| Crystal | System | Theory | Remark | Reaction enthalpy at 298 K [eV] |
|---|---|---|---|---|
| reaction Co(Me-amd)2(g) + 7 CH3CH(CH3)OH(g) → Co(s) + 7 CH3C(CH3)O(g) + 2 N2(g) + 8 CH4(g) | Me-amd: N,N'-dimethylacetamidinate | ωB97M-V with measured sublimation enthalpies | this method missed its lab check | -3.46 |